formula; space group; method; m_e* [m₀]
rubidium hexafluorohafnate(IV); P3̄m1, #164; DFT (r2SCAN); 0.90